Calculations on Ir5Co in Amm2 (spins up-down-up-down) with DFT-PBEsol yield an electronic DOS in a window of about ±0.4 eV centered on the Fermi energy of 1.315 states/eV per atom and a maximum spin magnetic moment on a single atom of 0.961 μ_B.
With LAK, we obtain for Al5N3PAs in R3m (remark: doubtful: it includes the strain energy of another functional's geometry) a formation energy from the elements of -0.78 eV per atom.